First-principles data

formula	symmetry	case	theory	result
Si5Ge6C	No. 156	-0.75% [0001] uniaxial strain	PET-OMat-S (machine-learned potential)	energy relative to the unstrained cell 0.593 meV/atom; uniaxial stress, positive in tension -1.225 GPa
Sn2Au3Ni3	No. 6	+0.8% (001) biaxial strain	PET-OMat-S (machine-learned potential)	energy relative to the unstrained cell 0.857 meV/atom; mean in-plane stress, positive in tension 1.045 GPa
TlSe-type In0.5Ga0.5Se	-	+3.6% biaxial (001) strain at constant perpendicular cell length	r²SCAN	energy relative to the unstrained cell 12.14 meV/atom; mean in-plane stress, positive in tension 1.897 GPa
Mg2Ge2P3As	No. 6	-3% [001] uniaxial strain	SevenNet-0 (machine-learned potential)	energy relative to the unstrained cell 2.796 meV/atom; uniaxial stress, positive in tension -1.243 GPa
TiWO4	No. 109	+0.8% (001) biaxial strain	r²SCAN	energy relative to the unstrained cell 1.577 meV/atom; mean in-plane stress, positive in tension 2.941 GPa
In3Ga3P2Sb4	No. 8	+3% biaxial (001) strain at constant perpendicular cell length	PBEsol	energy relative to the unstrained cell 18.25 meV/atom; mean in-plane stress, positive in tension 3.260 GPa
InPt2U	No. 139	+1% (001) biaxial strain	MACE-MPA-0 (machine-learned potential)	energy relative to the unstrained cell 2.059 meV/atom; mean in-plane stress, positive in tension 1.646 GPa
MgB4	Pnma	+2.4% biaxial strain in the (100) plane, other dimensions held	SevenNet-0 (machine-learned potential)	energy relative to the unstrained cell 12.59 meV/atom; mean in-plane stress, positive in tension 9.112 GPa
AlGaPAs	No. 25	+1.5% (100) biaxial strain	GFN1-xTB (tight binding)	energy relative to the unstrained cell 3.956 meV/atom; mean in-plane stress, positive in tension 1.860 GPa
MnZrO3	R3c	-0.75% biaxial strain in the (0001) plane	PET-OMat-S (machine-learned potential)	energy relative to the unstrained cell 1.267 meV/atom; mean in-plane stress, positive in tension -2.151 GPa
InCs2Cl5	No. 123	+1% [100] uniaxial strain	r²SCAN	energy relative to the unstrained cell 0.215 meV/atom; uniaxial stress, positive in tension 0.186 GPa
Al2Cu3CoHf2	No. 156	+1.6% [11-20] uniaxial strain	MACE-MPA-0 (machine-learned potential)	energy relative to the unstrained cell 2.167 meV/atom; uniaxial stress, positive in tension 2.897 GPa
L12 Pd3V	-	+1.5% [001] uniaxial strain	MEAM (force field)	energy relative to the unstrained cell 1.102 meV/atom; uniaxial stress, positive in tension 1.657 GPa
Mg3Hg2SSe4	No. 160	+2.4% [0001] uniaxial strain	PBEsol	energy relative to the unstrained cell 2.737 meV/atom; uniaxial stress, positive in tension 1.428 GPa
Ba2CuO3	Immm	+2.4% biaxial strain in the (001) plane	PET-OMat-S (machine-learned potential)	energy relative to the unstrained cell 7.747 meV/atom; mean in-plane stress, positive in tension 2.815 GPa
Sc4SbTe4	C2/m	+1% uniaxial strain along [001]	PET-OMAD-S (machine-learned potential)	energy relative to the unstrained cell 0.394 meV/atom; uniaxial stress, positive in tension 0.483 GPa
PtRbCsH4	No. 119	+2% [100] uniaxial strain	PBEsol	energy relative to the unstrained cell 0.277 meV/atom; uniaxial stress, positive in tension 0.206 GPa
Sc2BiSbSe6	Cm	+1.5% shear strain between [001] and [010]	r2SCAN+D3(BJ)	energy relative to the unstrained cell 0.588 meV/atom; shear stress 0.485 GPa
Al2Ga4PSb5	No. 146	-4.5% (10-10) biaxial strain	r²SCAN	energy relative to the unstrained cell 44.95 meV/atom; mean in-plane stress, positive in tension -5.717 GPa
MgLi2SiS4	No. 82	-2% (001) biaxial strain	r²SCAN	energy relative to the unstrained cell 2.282 meV/atom; mean in-plane stress, positive in tension -0.908 GPa
AgGa2PSe2	I-4m2	-0.5% biaxial strain in the (001) plane	r²SCAN	energy relative to the unstrained cell 0.432 meV/atom; mean in-plane stress, positive in tension -0.472 GPa
GaSnAgF6	No. 143	+1.5% (0001) biaxial strain	r2SCAN+rVV10	energy relative to the unstrained cell 1.624 meV/atom; mean in-plane stress, positive in tension 1.724 GPa
YPd5Al4	P4/mmm	-1.5% uniaxial strain along [100]	MACE-MPA-0 (machine-learned potential)	energy relative to the unstrained cell 0.698 meV/atom; uniaxial stress, positive in tension -0.963 GPa
SnTa2ZrSe8	No. 10	+1% [010] uniaxial strain	r2SCAN+rVV10	energy relative to the unstrained cell 0.783 meV/atom; uniaxial stress, positive in tension 0.978 GPa